Formula & Space group & Case & Theory & Result \\
\hline
ordered In0.5Ga0.5Bi & #12 & +2.4% biaxial strain in the (001) plane, other dimensions held & r2SCAN & mean nearest-neighbour distance 2.920 Å; d_min(In–first shell) 2.888 Å; maximum distance from In to its first-shell neighbors 3.935 Å \\
Sr2Mo2CP2 & #12 & +2% biaxial strain in the (100) plane, other dimensions held & r2SCAN & mean nearest-neighbour distance 2.360 Å; d_min(Sr–first shell) 2.874 Å; maximum distance from Sr to its first-shell neighbors 2.874 Å \\
ordered Hf0.75Ti0.25S2 & - & freestanding sheet, -1.5% biaxial strain in its plane & HSE06 & mean nearest-neighbour distance 2.481 Å; vertical distance between the top and bottom atoms 2.986 Å; d_min(S–first shell) 2.414 Å; maximum distance from S to its first-shell neighbors 2.545 Å \\
TiAl3-type Pd3In & #139 & +3.6% shear strain between [100] and [001] & r2SCAN & mean nearest-neighbour distance 2.745 Å; d_min(Pd–first shell) 2.744 Å; maximum distance from Pd to its first-shell neighbors 2.920 Å \\
MnCu4Al5 & P4/mmm & on the lattice of MnCu4Zn5 & PBEsol & mean nearest-neighbour distance 2.562 Å; ⟨dNN⟩ (Al site, 12-fold coordination) 2.602 Å \\
HfOS & #198 & +3% uniaxial strain along [001], other dimensions held & r2SCAN & mean nearest-neighbour distance 2.243 Å; d_min(Hf–first shell) 2.082 Å; maximum distance from Hf to its first-shell neighbors 2.099 Å \\
BaLiBi & #194 & +1.8% shear strain between [0001] and [1-100] & HSE06 & mean nearest-neighbour distance 3.142 Å; d_min(Li–first shell) 2.883 Å; maximum distance from Li to its first-shell neighbors 2.884 Å \\
4H-Ge & - & +1.5% shear strain between [11-20] and [1-100] & r2SCAN & mean nearest-neighbour distance 2.448 Å; d_min(Ge–first shell) 2.448 Å; maximum distance from Ge to its first-shell neighbors 2.474 Å \\
BeCu4S5 & R3m & +1% biaxial strain in the (11-20) plane, other dimensions held & r2SCAN & mean nearest-neighbour distance 2.210 Å; d_min(S–first shell) 2.136 Å; maximum distance from S to its first-shell neighbors 2.309 Å \\
Cd2Pb3S3Se2 & Imm2 & on the lattice of Mg2Pb3S3Se2 & PBEsol & mean nearest-neighbour distance 2.779 Å; ⟨dNN⟩ (Cd site, 6-fold coordination) 2.809 Å \\
Cu4Zn2SiGeSe6Te2 & Pm & +1.8% shear strain between [010] and [100] & HSE06 & mean nearest-neighbour distance 2.410 Å; d_min(Te–first shell) 2.515 Å; maximum distance from Te to its first-shell neighbors 2.654 Å \\
Lu3Ru2Zn4 & #12 & on the lattice of La3Ru2Zn4 & r2SCAN & mean nearest-neighbour distance 2.654 Å; mean distance between the Lu site and its first-shell neighbors 3.211 Å \\
CaZn7O12 & #204 & +3% biaxial strain in the (001) plane, other dimensions held & r2SCAN & mean nearest-neighbour distance 1.974 Å; d_min(Zn–first shell) 1.910 Å; maximum distance from Zn to its first-shell neighbors 2.063 Å \\
rutile MgF2 & P42/mnm & +3% biaxial strain in the (110) plane, other dimensions held & r2SCAN & mean nearest-neighbour distance 2.015 Å; d_min(F–first shell) 1.990 Å; maximum distance from F to its first-shell neighbors 2.050 Å \\
PtTe & #166 & +0.75% shear strain between [11-20] and [1-100] & r2SCAN+D3(BJ) & mean nearest-neighbour distance 2.596 Å; d_min(Te–first shell) 2.596 Å; maximum distance from Te to its first-shell neighbors 2.597 Å \\
LuIrAl & #189 & on the lattice of UIrAl & PBEsol & mean nearest-neighbour distance 2.686 Å; ⟨dNN⟩ (Lu site, 15-fold coordination) 3.168 Å \\
NaCuMnSe2 & #8 & +1.6% biaxial strain in the (001) plane, other dimensions held & r2SCAN & mean nearest-neighbour distance 2.595 Å; d_min(Cu–first shell) 2.517 Å; maximum distance from Cu to its first-shell neighbors 2.956 Å \\
ordered FeSn0.5Si0.5 & #123 & on the lattice of Fe2GaSi & PBEsol & mean nearest-neighbour distance 2.371 Å; ⟨dNN⟩ (Sn site, 14-fold coordination) 2.638 Å \\
Ir2PtNiSi4 & #38 & on the lattice of Co2PtNiSi4 & r2SCAN & mean nearest-neighbour distance 2.306 Å; ⟨dNN⟩ (Ir site, 11-fold coordination) 2.584 Å \\
delafossite CuInO2 & #166 & +4.5% shear strain between [1-100] and [11-20] & HSE06 & mean nearest-neighbour distance 1.918 Å; d_min(Cu–first shell) 1.838 Å; maximum distance from Cu to its first-shell neighbors 1.838 Å \\
CaMg2Ir & #63 & +1% biaxial strain in the (001) plane, other dimensions held & r2SCAN & mean nearest-neighbour distance 2.795 Å; d_min(Ir–first shell) 2.716 Å; maximum distance from Ir to its first-shell neighbors 3.079 Å \\
chalcopyrite CuGaSe2 & - & +3.6% shear strain between [110] and [001] & HSE06 & mean nearest-neighbour distance 2.422 Å; d_min(Cu–first shell) 2.432 Å; maximum distance from Cu to its first-shell neighbors 2.443 Å \\
NaHSe & P21/m & +2.25% shear strain between [001] and [010] & HSE06 & mean nearest-neighbour distance 1.885 Å; d_min(H–first shell) 1.471 Å; maximum distance from H to its first-shell neighbors 1.471 Å \\
Ta2MnCuPt12 & #139 & +1% biaxial strain in the (001) plane, other dimensions held & PBEsol & mean nearest-neighbour distance 2.752 Å; d_min(Cu–first shell) 2.775 Å; maximum distance from Cu to its first-shell neighbors 2.800 Å \\